First-principles data

With PBEsol, we obtain for HfTiNb2N4 (space group P2/m) an electronic density of states near the Fermi level (within about 0.4 eV) of 0.402 states/eV per atom.

With rSCAN, we obtain for C3N3Nb5Ta (space group P-62m, hexagonal) (2/2 superlattice) an electronic density of states near the Fermi level (within about 0.4 eV) of 0.371 states/eV per atom.

Calculations on Ta4NbVN6 (space group P-6) (1 + 1 superlattice) with PBE yield an electronic density of states near the Fermi level (within about 0.4 eV) of 0.159 states/eV per atom.

With PBE, we obtain for PdPtSi2 (space group Pmn21, orthorhombic) (2/2 superlattice) (remark: doubtful: the average over energy may be far from the value at the Fermi level itself, and can even change the other way) an electronic density of states near the Fermi level (within about 0.4 eV) of 0.246 states/eV per atom.

Calculations on GePtSiTi (space group P21, monoclinic) (2/2 superlattice) with optB88-vdW (remark: doubtful: differences from other cells or methods may come from unequal k-meshes, smearings or other settings) yield an electronic density of states near the Fermi level (within about 0.4 eV) of 0.469 states/eV per atom.

With PBEsol, we obtain for EuIn2Si2 (space group P4mm, tetragonal) an electronic density of states near the Fermi level (within about 0.4 eV) of 0.696 states/eV per atom, an electron spin polarization in an energy window around EF of 72.32 % and a largest on-site spin moment of 6.564 μB.

With LDA, we obtain for A15 NiV3 (remark: doubtful) an electronic density of states near the Fermi level (within about 0.4 eV) of 1.244 states/eV per atom.

With rSCAN, we obtain for AgPt (space group P3m1, trigonal) (2/2 superlattice) an electronic density of states near the Fermi level (within about 0.4 eV) of 0.656 states/eV per atom.

Calculations on C2Nb2TaTi (space group P3m1, trigonal) (1/1 superlattice) with RPBE yield an electronic density of states near the Fermi level (within about 0.4 eV) of 0.595 states/eV per atom.

Calculations on TiWAl2Co2 (space group Imm2) (1 + 1 superlattice) with PBE yield an electronic density of states near the Fermi level (within about 0.4 eV) of 1.168 states/eV per atom.

Calculations on AsCoNiP (space group P-3m1, trigonal) (2/2 superlattice) with r2SCAN yield an electronic density of states near the Fermi level (within about 0.4 eV) of 0.523 states/eV per atom.

With PBE, we obtain for B2CoFe (space group Pbcm, orthorhombic) (2/2 superlattice) (remark: not the ground state) an electronic density of states near the Fermi level (within about 0.4 eV) of 0.702 states/eV per atom, an electron spin polarization in an energy window around EF of -38.71 % and a largest on-site spin moment of 1.019 μB.